{"compound": "Al5NAs2Sb2", "space_group": "Cm, #8", "system": "P = 0.5 GPa", "method": "PBEsol+SOC", "near-Fermi-level density of states (DOS, window half-width ≈ 0.2 eV) [states/eV per atom]": 0.077}
{"compound": "CaIrSn2", "space_group": "Cmcm", "method": "LDA", "near-Fermi-level density of states (DOS, window half-width ≈ 0.2 eV) [states/eV per atom]": 0.392}
{"compound": "Rb2WClI2Br3", "space_group": "Fmm2, #42", "system": "uniaxial strain ∥ [100]: +0.5%", "method": "r²SCAN", "near-Fermi-level density of states (DOS, window half-width ≈ 0.2 eV) [states/eV per atom]": 1.171}
{"compound": "MnRuRhGe", "space_group": "F-43m, #216", "method": "LDA", "near-Fermi-level density of states (DOS, window half-width ≈ 0.2 eV) [states/eV per atom]": 0.584, "mean magnitude of the group velocity on the Fermi surface [10⁵ m/s]": 2.194, "spin polarization P close to the Fermi level [%]": 95.61, "Hill-averaged shear modulus GH [GPa]": 99.54, "aggregate Young's modulus Y (VRH) [GPa]": 264.3, "C11 [GPa]": 349.6}
{"compound": "MnCu4S5", "space_group": "I-4, #82", "system": "ε_biax = +1% in the (001) plane", "method": "HSE06", "near-Fermi-level density of states (DOS, window half-width ≈ 0.2 eV) [states/eV per atom]": 0.259, "spin polarization P close to the Fermi level [%]": 97.98, "highest spin magnetic moment among all atomic sites [μB]": 3.299}
{"compound": "Co3NiCu2", "space_group": "P4mm, #99", "method": "r²SCAN", "near-Fermi-level density of states (DOS, window half-width ≈ 0.2 eV) [states/eV per atom]": 0.649, "spin polarization P close to the Fermi level [%]": -57.84, "highest spin magnetic moment among all atomic sites [μB]": 1.930}
{"compound": "SrAu2Ga2", "space_group": "Fddd, #70", "method": "mBEEF", "near-Fermi-level density of states (DOS, window half-width ≈ 0.2 eV) [states/eV per atom]": 0.444}
{"compound": "HfNi4Hg", "space_group": "F-43m, #216", "method": "LDA", "near-Fermi-level density of states (DOS, window half-width ≈ 0.2 eV) [states/eV per atom]": 0.665}
{"compound": "TiCo", "space_group": "P4/mmm, #123", "system": "lattice parameters set to TiIr values", "method": "HSE06", "remark": "doubtful", "near-Fermi-level density of states (DOS, window half-width ≈ 0.2 eV) [states/eV per atom]": 0.454, "spin polarization P close to the Fermi level [%]": 8.33, "highest spin magnetic moment among all atomic sites [μB]": 1.837}
{"compound": "Ag3Pd3InSb", "space_group": "Imm2, #44", "method": "LDA", "near-Fermi-level density of states (DOS, window half-width ≈ 0.2 eV) [states/eV per atom]": 0.388}
{"compound": "Mo3PtB4", "space_group": "Pmmm, #47", "system": "uniaxial strain ∥ [100]: +1.5%, transverse dimensions constant", "method": "optB88-vdW", "near-Fermi-level density of states (DOS, window half-width ≈ 0.2 eV) [states/eV per atom]": 0.498}
{"compound": "Ba2PtCuSb2", "space_group": "P-6m2", "method": "GGA-PBEsol", "near-Fermi-level density of states (DOS, window half-width ≈ 0.2 eV) [states/eV per atom]": 0.444}
{"compound": "Nb2ZrSeTe5", "space_group": "P3m1", "system": "+2.4% biaxial strain in the (0001) plane, other dimensions held", "method": "vdW-DF-cx", "near-Fermi-level density of states (DOS, window half-width ≈ 0.2 eV) [states/eV per atom]": 0.703}
{"compound": "Co2CuAl4", "space_group": "C2/m, #12", "method": "rev-vdW-DF2", "near-Fermi-level density of states (DOS, window half-width ≈ 0.2 eV) [states/eV per atom]": 0.708, "spin polarization P close to the Fermi level [%]": -37.29, "highest spin magnetic moment among all atomic sites [μB]": 0.599}
{"compound": "NbIrNiAl", "space_group": "P42/mmc", "method": "LDA", "near-Fermi-level density of states (DOS, window half-width ≈ 0.2 eV) [states/eV per atom]": 0.676}
{"compound": "Ru2CoPt4Cu", "space_group": "P4/mmm, #123", "system": "ε_biax = -1.5% in the (001) plane", "method": "HSE06", "near-Fermi-level density of states (DOS, window half-width ≈ 0.2 eV) [states/eV per atom]": 0.529, "spin polarization P close to the Fermi level [%]": 3.58, "highest spin magnetic moment among all atomic sites [μB]": 2.402}